{"compound": "wurtzite GaN", "system": "Si replacing Ga paired with Al replacing Ga, charge +1, Cs symmetry, local vibrational mode: the 4th highest of 9 found about its light atoms, mainly a stretch of N-Si", "method": "r²SCAN", "remark": "further local modes may be missing; may lie within the host's longitudinal optical band", "share of the mode's kinetic energy (on an N 1.79 Å from the defect's Si)": 0.52, "share of the mode's kinetic energy (on the defect's Si)": 0.13, "share of the mode's kinetic energy (on an N 1.78 Å from the defect's Si)": 0.03, "share of the mode's kinetic energy (on an N 1.88 Å from the defect's Al, the higher in share of 2 such)": 0.03, "share of the mode's kinetic energy (on an N 1.88 Å from the defect's Al, the lower in share of 2 such)": 0.03}